First-principles data

Task: estimate the rev-vdW-DF2 result for an ordered monolayer of the silanetriol C4H12O3Si (O-H* + R-Si(OH)3 → O-Si(OH)2R* + H2O, R = butyl) on hydroxylated wurtzite ZnO(0001), with 5.6 bridging OH per nm² (Γ = 3.7 molecules nm⁻², 2/cell) (remark: this kind of calculation missed its lab check; the polar slab has an unscreened field; such changes were mostly too negative; the silanes aren't cross-linked; protons moved, so the layer isn't quite the equation's product; includes a rearrangement of the surface).
Answer: change in work function on coating (the step in the vacuum level, with no band bending) 2.06 eV